DFT results

Formula & Space group & Theory & Remark & net magnetic moment μ [μB/atom] \\
\hline
cubic Nb₅Re₃ & Im-3m & r²SCAN & - & 0.00 \\
BaGeP2 & I-42d & HSE06+D3 & - & 0.00 \\
monoclinic Sc₃MoN₄ & P2/c & r2SCAN+rVV10 & - & 0.00 \\
tetragonal CsGaSe₂ & I-42d & r²SCAN & - & 0.00 \\
cubic Mg₄Ir₆PtAs₆ & Im-3m & r²SCAN & - & 0.00 \\
Sr3Ag2As3 & C2/c & r²SCAN & - & 0.00 \\
rhombohedral Ir₂Nb₄N₃ & R3m & r²SCAN & - & 0.00 \\
cubic ordered CoGa₀.₅Al₀.₅ & Fm-3m & r2SCAN+rVV10 & - & 0.00 \\
monoclinic ordered RhSb₀.₂₅As₀.₇₅ & Pm & r2SCAN+rVV10 & - & 0.00 \\
cubic FeRh₂Cu & Fm-3m & r²SCAN & - & 0.00 \\
Fe6Ga2Al & C2/m & r²SCAN & - & 1.68 \\
tetragonal BaCoGa₆ & P4/mmm & GGA-PBEsol & - & 0.00 \\
MgSnP2 & Pna21 & HSE & - & 0.00 \\
monoclinic Ca₈Gd₁₅AuO₃₂ & C2/m & r²SCAN & the magnetic order is undecided & 0.12 \\
orthorhombic ordered Sn₀.₅Ge₀.₅F₂ & P2₁2₁2₁ & r2SCAN+rVV10 & - & 0.00 \\
trigonal InSi₁₈As₆ & P-31m & r²SCAN & - & 0.00 \\
rhombohedral Nb₂Re₄Ni₆P₁₁S₂ & R3m & r²SCAN & - & 0.00 \\
triclinic Cs₃GaNb₄W₄O₂₄ & P1 & r2SCAN+U & - & 0.00 \\
orthorhombic RhPd₂Au₃Be₄ & Amm2 & SCAN & - & 0.00 \\
Ti3CO & P3112 & r²SCAN & - & 0.00 \\
orthorhombic ZnNiSnO₄ & Imma & r2SCAN+U & - & 0.00 \\
orthorhombic BaPd & Cmcm & GGA-PBEsol & - & 0.00 \\
tetragonal Ca₂Rh₂Sn & P4/mbm & r²SCAN & - & 0.00 \\
rhombohedral Ni₃Ir₂Pt₂ & R-3m & r²SCAN & the magnetic order is undecided & 0.00 \\
orthorhombic barium disilicate & - & r2SCAN+rVV10 & - & 0.00 \\
InMoO2 & P21/m & r2SCAN+rVV10 & - & 0.00 \\
monoclinic Ba₃Bi₂Se₆ & C2/m & r2SCAN+rVV10 & - & 0.00 \\
Tm6Ta5C11 & P2/m & r²SCAN & 4f moments left out & 0.00 \\
orthorhombic TaReIr₂ & Pmm2 & r²SCAN & - & 0.00 \\
triclinic Zn₄In₈Se₁₅S & P1 & r²SCAN & - & 0.00 \\
tetragonal ZrNi₈InGa₆ & P4/mmm & r2SCAN+rVV10 & - & 0.00 \\
Ca6Bi2S9 & C2/c & r2SCAN+rVV10 & - & 0.00 \\